Calculated properties

| Crystal | System | Theory | Remark | Result |
|---|---|---|---|---|
| 2×1 reconstruction of the Si0.5Ge0.5 (100) surface terminated with one hydrogen per dimerized atom | reaction GeH4 → GeH3* + H* (opening one of the surface's Si-Ge bonds), 1.22 nm² cell | r²SCAN+rVV10 | this method missed its lab check on barriers; one random arrangement of the alloy | surface reaction barrier starting from the adsorbed state 2.10 eV; transition-state energy relative to the separated reactants 1.89 eV |
| amorphous HfO2 film surface with an areal OH density of 6.7/nm² | reaction OH* + EtSH → SEt* + H2O (EtSH = ethanethiol), 1.19 nm² cell | HSE06-D3(BJ)//r²SCAN+rVV10 | r2SCAN+rVV10 missed its lab check on barriers; an approximate top, which may be no true saddle; one patch of a glass that a learned potential made | surface reaction barrier starting from the adsorbed state 0.42 eV; transition-state energy relative to the separated reactants -0.64 eV |
| amorphous Ta2O5 film surface with an areal OH density of 4.7/nm² | reaction O-H* + MoO2Br2 → O-MoO2Br* + HBr, 1.27 nm² cell | ωB97M-V//r²SCAN+rVV10 | r2SCAN+rVV10 missed its lab check on barriers; a lower path may exist; includes a surface proton's move; one patch of a glass that a learned potential made; the slab has a lower form | surface reaction barrier starting from the adsorbed state 0.57 eV |
| amorphous SiO2 film surface with an areal OH density of 4.1/nm² | reaction MeSO3H → O3SMe* + H* (by O-H scission, opening one of the surface's Si-O bonds; MeSO3H = methanesulfonic acid), 1.45 nm² cell | rev-vdW-DF2//r²SCAN+rVV10 | r2SCAN+rVV10 missed its lab check on barriers; a lower path may exist; one patch of a glass that a learned potential made; the slab has a lower form | surface reaction barrier starting from the adsorbed state 1.20 eV; transition-state energy relative to the separated reactants 0.04 eV |
| dimer-reconstructed clean (100) surface of germanium, p(2×2) with buckled dimers | etch step (*Ge)2(*GeF)GeF → (*Ge)2GeF2 + *Ge (F moving from its neighbour; once the site has reacted with 1 F2), 1.28 nm² cell | HSE06-D3(BJ)//r²SCAN+rVV10 | r2SCAN+rVV10 missed its lab check on barriers | E_act 1.50 eV; energy barrier for the back reaction 0.36 eV |
| hydroxylated monoclinic ZrO2 (-111) surface with a bridging OH density of 4.5 nm⁻² | reaction hexyne → C6H10* (in which its C bonds to the surface's O; hexyne = 3-hexyne), 1.33 nm² cell | optB88-vdW//r²SCAN+rVV10 | r2SCAN+rVV10 missed its lab check on barriers | surface reaction barrier starting from the adsorbed state 1.27 eV; transition-state energy relative to the separated reactants 0.39 eV |
| LaF3(0001) surface | ligand transfer F* + SiCl4 → Cl* + SiFCl3, which hands Cl to a top La atom (originally bonded to 9 F; already with 1 Cl in place of as many F), 1.33 nm² cell | r²SCAN+rVV10 | this method missed its lab check on barriers; other bonds change too; the barrier may be largely the molecule's release from another site | E(TS) − E(adsorbed state) 0.41 eV; transition-state energy relative to the separated reactants -0.24 eV; reverse activation energy from the adsorbed products 1.02 eV; overall barrier including desorption (largest rise from any state to a later one) 0.65 eV |
| Si(100)-(2×1) slab fully H-capped at the dimers, one H per dimer atom | etch step (*Si)2(*SiH)Si(OH) + H2O(g) + H2O(g) → (*Si)2Si(OH)2 + *SiH2 + H2O(g) (H2O breaking the Si-Si dimer bond, with a second H2O as the proton's relay), 1.18 nm² cell | HSE06-D3(BJ)//r²SCAN+rVV10 | r2SCAN+rVV10 missed its lab check on barriers | E(TS) − E(adsorbed state) 1.29 eV; transition-state energy relative to the separated reactants 0.45 eV; reverse activation energy from the adsorbed products 1.65 eV |
| clean ruthenium (0001) surface | reaction SiH3(NiPr2) → SiH3* + NiPr2* (dissociative adsorption), 1.01 nm² cell | r²SCAN+rVV10 | this method missed its lab check on barriers; a barrierless path may exist; a higher saddle may lie on the way; a lower path may exist; other bonds change too | Ea (relative to the path's starting point) 1.02 eV; transition-state energy relative to the separated reactants -2.82 eV; activation energy for the back reaction 0.35 eV |
| bare C54 TiSi2(001) surface | reaction HfCpCl3 → HfCl3* + C5H5* (HfCpCl3 = trichloro(cyclopentadienyl)hafnium), 1.57 nm² cell | optB88-vdW//r²SCAN+rVV10 | r2SCAN+rVV10 missed its lab check on barriers; a higher saddle may lie on the way; includes a rearrangement of the surface; other bonds change too; the slab has a lower form | surface reaction barrier starting from the adsorbed state 0.45 eV |
| In2O3 (bixbyite), (111) surface, no adsorbates | ligand transfer O* + NbF5 → O-NbF4* + F*, which hands F to a top In atom (originally bonded to 5 O), 1.78 nm² cell | rev-vdW-DF2//r²SCAN+rVV10 | not checked against measurements; a higher saddle may lie on the way | E(TS) − E(adsorbed state) 1.01 eV; transition-state energy relative to the separated reactants -0.98 eV; energy barrier for the back reaction 0.58 eV |
| 4H-SiC(0001) slab with every top-layer silicon atom terminated by one OH group | reaction Mo(CO)6 → Mo(CO)5* + CO, 0.98 nm² cell | HSE06-D3(BJ)//r²SCAN+rVV10 | r2SCAN+rVV10 missed its lab check on barriers; on the hexagonally stacked one of this polytype's two terraces | surface reaction barrier starting from the adsorbed state 1.44 eV; transition-state energy relative to the separated reactants 0.99 eV |
| Si3N4 glass | reaction Si-N + H2S → Si-SH + H-N of one molecule with one Si-N bond, at the bond with the lowest transition state found | rev-vdW-DF2 on r²SCAN+rVV10 geometries | barely checked against measurements; a learned potential made the glass; probably about 0.2 eV too low, to judge by coupled cluster on molecules; the molecule may have easier ways to react; the molecule is no longer intact at the start | transition-state energy above the molecule's lowest state beside the bond 0.43 eV |
| Cu(100) with 1.0 I per nm² on its terrace | etch step *CuI + *I → CuI2(g) (the Cu is an adatom, and takes I from the terrace), 1.01 nm² cell | r²SCAN+rVV10 | not checked against measurements; a higher saddle may lie on the way | E_act 0.16 eV; reverse activation energy from the adsorbed products 0.10 eV |
| H-covered 4H-SiC(000-1) with bilayer steps | reaction Cl(g) + H* → HCl(g) (abstraction by a radical) at a surface Si atom at a step's edge, 2.62 nm² cell | HSE06-D3(BJ)//r²SCAN+rVV10 | r2SCAN+rVV10 missed its lab check on barriers; a barrierless path may exist; a carrier lies partly on the slab's underside; no saddle was found; the surface has already gained unpaired spins | barrier height referenced to the adsorbed state 0.56 eV |
| bare Ge(001)-2×1 surface | reaction AsH3(g) → AsH2* + H* (dissociative adsorption; AsH2 goes to the Ge atom and H to the Sn atom) at the two atoms of one dimer (bare Ge and bare Sn), 2.56 nm² cell | RPBE//r²SCAN+rVV10 | r2SCAN+rVV10 missed its lab check on barriers | barrier height referenced to the adsorbed state 0.89 eV; transition-state energy relative to the separated reactants 0.68 eV; activation energy for the back reaction 1.31 eV |
| clean GaAs(110) | reaction SiMe3(NMe2) → SiMe3* + NMe2* (dissociative adsorption), 1.35 nm² cell | HSE06-D3(BJ)//r²SCAN+rVV10 | r2SCAN+rVV10 missed its lab check on barriers | barrier height referenced to the adsorbed state 1.28 eV; transition-state energy relative to the separated reactants 0.09 eV; activation energy for the back reaction 0.98 eV; max(Ej − Ei) over all states i and later states j of the reaction path 1.28 eV |
| bare amorphous Al2O3 surface | ligand transfer O* + SO2Cl2 → O-SO2Cl* + Cl*, which hands Cl to a top Al atom (originally bonded to 3 O), 1.11 nm² cell | rev-vdW-DF2//r²SCAN+rVV10 | not checked against measurements; a higher saddle may lie on the way; one patch of a glass that a learned potential made | E(TS) − E(adsorbed state) 0.59 eV; transition-state energy relative to the separated reactants -0.16 eV; energy barrier for the back reaction 2.14 eV; largest cumulative energy rise between any state and a later one on the reaction pathway 0.59 eV |
| AlN(0001), with NH2 on three in four of the top Al atoms and NH3 on the rest, carrying the product of N-H* + MoF6 → N-MoF5* + HF | reaction MoF5* + H2 → MoHF4* + HF, 1.00 nm² cell | optB88-vdW//r²SCAN+rVV10 | not checked against measurements; a lower path may exist; the polar slab has an unscreened field; the precursor's own reaction is doubtful; the reference surface relaxed to a lower form | surface reaction barrier starting from the adsorbed state 1.36 eV; transition-state energy relative to the separated reactants 1.25 eV |
| clean TiN(100) | reaction Mo(C6H6)2 → C12H11Mo* + H* (by C-H scission, on the surface's metal atoms) at a full inhibitor layer of aniline (bound by aniline → C6H6N* + ½ H2; 4.5 per nm²), less one molecule per cell,, 1.78 nm² cell | optB88-vdW//r²SCAN+rVV10 | not checked against measurements; other bonds change too | surface reaction barrier starting from the adsorbed state 1.16 eV |
| bare NiO(100) | etch step *OH + *OH → *O + H2O(g) (H2O forming from OH and a neighbouring OH; once the site has reacted with 2 HCl), 1.38 nm² cell | ωB97M-V//r²SCAN+rVV10 | not checked against measurements; no Hubbard U; the initial surface may have a lower form | E_act 2.10 eV; reverse activation energy from the adsorbed products 0.66 eV |
| Cu2O(100) with 5.6 bridging OH per nm² (a model of copper's native oxide), carrying the product of O-H* + Ru(PhEt)(Et-chd) → O-Ru(PhEt)(Et-chd·H)* | reaction Ru(PhEt)(Et-chd·H)* + H2 → RuH(PhEt)* + Et-chd·H2, 1.43 nm² cell | r²SCAN+rVV10 | not checked against measurements; a lower path may exist; a spin crossing wasn't calculated; an unconfirmed saddle; its electronic state is in doubt; the path was followed in a higher electronic state; the saddle may be that of another motion | surface reaction barrier starting from the adsorbed state 0.89 eV; transition-state energy relative to the separated reactants 0.78 eV |